Computed values

compound, method, remark, result
amorphous Sb33Sn15Se52, r2SCAN+rVV10, a learned potential made the glass; this method failed its lab check; its conductivities tend to be low, Allen-Feldman thermal conductivity (600 K) 0.197 W/(m K)
"a-Ta2O5–TiO2–Bi2O3 (35.7 mol% Ta2O5, 57.1 mol% TiO2, 7.1 mol% Bi2O3)", r2SCAN+rVV10, a learned potential made the glass; this method failed its lab check; its conductivities tend to be low, Allen-Feldman thermal conductivity (600 K) 0.912 W/(m K)
amorphous Al72Sr28 oxide, r2SCAN+rVV10, a learned potential made the glass; this method failed its lab check; its conductivities tend to be low, Allen-Feldman thermal conductivity (600 K) 1.11 W/(m K)
"a-HfO2–Al2O3–SrO (61 mol% HfO2, 13 mol% Al2O3, 26 mol% SrO)", r2SCAN+rVV10, a learned potential made the glass; this method failed its lab check; its conductivities tend to be low, Allen-Feldman thermal conductivity (600 K) 0.824 W/(m K)
amorphous Si51B36Al13 oxide, r2SCAN+rVV10, a learned potential made the glass; the cells have voids; this method failed its lab check; its conductivities tend to be low, Allen-Feldman thermal conductivity (600 K) 1.02 W/(m K)
"a-Ta2O5–Y2O3–SiO2 (49.6 mol% Ta2O5, 18.5 mol% Y2O3, 31.9 mol% SiO2)", r2SCAN+rVV10, a learned potential made the glass; this method failed its lab check; its conductivities tend to be low, Allen-Feldman thermal conductivity (600 K) 0.739 W/(m K)
a-As40Te25S35 (at.%), r2SCAN+rVV10, a learned potential made the glass; this method failed its lab check; its conductivities tend to be low, Allen-Feldman thermal conductivity (100 K) 0.128 W/(m K); Allen-Feldman thermal conductivity (150 K) 0.136 W/(m K); Allen-Feldman thermal conductivity (200 K) 0.140 W/(m K); Allen-Feldman thermal conductivity (250 K) 0.142 W/(m K); Allen-Feldman thermal conductivity (400 K) 0.144 W/(m K); Allen-Feldman thermal conductivity (500 K) 0.145 W/(m K)
amorphous La66Al34 oxynitride with 16% N, r2SCAN+rVV10, a learned potential made the glass; this method failed its lab check; its conductivities tend to be low, Allen-Feldman thermal conductivity (100 K) 0.395 W/(m K); Allen-Feldman thermal conductivity (150 K) 0.531 W/(m K); Allen-Feldman thermal conductivity (200 K) 0.624 W/(m K); Allen-Feldman thermal conductivity (250 K) 0.686 W/(m K); Allen-Feldman thermal conductivity (400 K) 0.779 W/(m K); Allen-Feldman thermal conductivity (500 K) 0.807 W/(m K)
"a-Al2O3–ZrO2 (61.3 mol% Al2O3, 38.7 mol% ZrO2)", r2SCAN+rVV10, a learned potential made the glass; this method failed its lab check; its conductivities tend to be low, Allen-Feldman thermal conductivity (100 K) 0.487 W/(m K); Allen-Feldman thermal conductivity (150 K) 0.756 W/(m K); Allen-Feldman thermal conductivity (200 K) 0.964 W/(m K); Allen-Feldman thermal conductivity (250 K) 1.12 W/(m K); Allen-Feldman thermal conductivity (400 K) 1.38 W/(m K); Allen-Feldman thermal conductivity (500 K) 1.47 W/(m K)
"a-SiO2–La2O3 (80.2 mol% SiO2, 19.8 mol% La2O3)", r2SCAN+rVV10, a learned potential made the glass; this method failed its lab check; its conductivities tend to be low, Allen-Feldman thermal conductivity (100 K) 0.351 W/(m K); Allen-Feldman thermal conductivity (150 K) 0.463 W/(m K); Allen-Feldman thermal conductivity (200 K) 0.540 W/(m K); Allen-Feldman thermal conductivity (250 K) 0.597 W/(m K); Allen-Feldman thermal conductivity (400 K) 0.699 W/(m K); Allen-Feldman thermal conductivity (500 K) 0.737 W/(m K)
amorphous Si88Zr12 oxynitride with 46% N, r2SCAN+rVV10, a learned potential made the glass; this method failed its lab check; its conductivities tend to be low, Allen-Feldman thermal conductivity (100 K) 0.435 W/(m K); Allen-Feldman thermal conductivity (150 K) 0.657 W/(m K); Allen-Feldman thermal conductivity (200 K) 0.822 W/(m K); Allen-Feldman thermal conductivity (250 K) 0.947 W/(m K); Allen-Feldman thermal conductivity (400 K) 1.17 W/(m K); Allen-Feldman thermal conductivity (500 K) 1.25 W/(m K)
amorphous Sb60S40, r2SCAN+rVV10, a learned potential made the glass; this method failed its lab check; its conductivities tend to be low, Allen-Feldman thermal conductivity (100 K) 0.153 W/(m K); Allen-Feldman thermal conductivity (150 K) 0.165 W/(m K); Allen-Feldman thermal conductivity (200 K) 0.171 W/(m K); Allen-Feldman thermal conductivity (250 K) 0.174 W/(m K); Allen-Feldman thermal conductivity (400 K) 0.178 W/(m K); Allen-Feldman thermal conductivity (500 K) 0.179 W/(m K)